* rhombohedral Zn5Cd2BeSe8 in R3m: DFT (r2SCAN) (remark: without LO-TO splitting) highest phonon wavenumber at q = 0 (without LO–TO splitting) 532 1/cm
* Mg4SnSe2Te3 in R3m, -1% biaxial strain in the (0001) plane: DFT-PBEsol lowest optical phonon frequency at Γ (imaginary shown as negative) 47.32 1/cm